First-principles data

At the PBEsol+D3 level, famatinite-type AlAs4Ga3 shows a volume of 22.8 Å³ per atom.
According to r²SCAN, MoSeTe (P-6m2, #187) has a hole mass (harmonic mean over directions) of 1.000 m_e.
At the LDA level, rock-salt CrN (remark: not the ground state) shows an elastic Debye temperature of 691.1 K.
According to PBEsol, Al3LaPd2 (P6/mmm, #191) has a density of states within about 0.2 eV of the Fermi level of 0.463 states/eV per atom.
At the PBE level, an isolated sheet of CdCl4Zn (+3.6% biaxial strain in its plane) (remark: without LO-TO splitting) shows a top optical phonon of 228 cm⁻¹.
In the lab, TaP (I41md) shows a density of 11.1 g/cm³ (given as specific gravity). At the PBEsol level, TaP (P-6m2) shows a density of 11.35 g/cm³, a mean distance to the nearest neighbour of 2.519 Å, a lattice constant a of 3.285 Å, a lattice constant c of 3.316 Å and a mean distance from the Ta site to its 6 nearest neighbours of 2.519 Å.
At the r²SCAN level, B32 GaLi (on the lattice of LiAl) shows a lowest optical phonon at the zone centre (negative if imaginary) of 160.1 cm⁻¹.
According to PBEsol, CTa (P63/mmc, #194) (at 3 GPa) has a density of states within about 0.2 eV of the Fermi level of 0.408 states/eV per atom and an enthalpy relative to the rocksalt structure of 256.6 meV/atom.
At the PBEsol level, an isolated sheet of MoS6TaW shows a density of states within about 0.2 eV of the Fermi level of 0.339 states/eV per atom.
At the PBE level, CuAu-ordered InGaSb2 (P-4m2) (-1.2% uniaxial strain along [100]) (remark: without LO-TO splitting) shows a top optical phonon of 202 cm⁻¹.
According to PET-OMat-S (machine-learned potential), GaInP2 (P3m1, #156) (-1.6% biaxial strain in the (0001) plane) has an energy relative to the unstrained cell of 5.710 meV/atom and a mean in-plane stress, positive in tension of -2.446 GPa.
According to r2SCAN+rVV10, As2CSe5Sn (P3m1, #156) has a computed band gap of 0.00 eV.
At the r²SCAN level, AuAgHg2 (Fm-3m) (on the lattice of AuAgGa2) shows a density of states within about 0.2 eV of the Fermi level of 0.256 states/eV per atom and a mean Fermi velocity of 13.94 10⁵ m/s.
According to optB88-vdW, MoO6W (Pm, #6) (remark: doubtful) has a hole mass (harmonic mean over directions) of 1.756 m_e.
According to PBE, IrCuAl2 (P63mc) has a density of states within about 0.2 eV of the Fermi level of 0.405 states/eV per atom.
At the r²SCAN level, Co3IrSi4 (R3, #146) (+3% shear strain between [0001] and [1-100]) shows an energy relative to the unstrained cell of 3.388 meV/atom and a shear stress of 3.251 GPa.